Calculated properties

r²SCAN predicts that CSc2 (space group No. 164) (non-spin-polarized) has a calculated band gap of 0.00 eV.
r²SCAN predicts that N3SrZr2 (space group No. 194) has a calculated band gap of 0.00 eV.
HSE06 gives Mg3V2O8 (space group Cmce) a calculated band gap of 5.10 eV. When it is measured, the optical gap is 3.85 eV (fundamental absorption boundary, optical absorption).
DD-r²SCANH with spin-orbit coupling predicts that Zr8ON10 (space group R-3m) has a calculated band gap of 2.18 eV.